{"formula": "W (110), bare", "case": "reaction Ru(tmm)(CO)3 → Ru(tmm)(CO)3* (between the inhibitors; Ru(tmm)(CO)3 = tricarbonyl(trimethylenemethane)ruthenium) at a full inhibitor layer of butanal (bound by butanal → C4H7O* + ½ H2; 4.0 per nm²), less one molecule per cell,, lateral cell area: 1.48 nm²", "xc": "optB88-vdW//r2SCAN+rVV10", "remark": "not checked against measurements; the inhibitors move aside, over an unknown barrier", "reaction energy to the adsorbed products, relative to the separated reactants [eV]": -1.95}